{"compound": "AlGaB3N5", "space_group": "R3m, rhombohedral", "system": "+1.5% biaxial strain in the (0001) plane", "method": "PBEsol", "V/N [Å3/atom]": 8.0}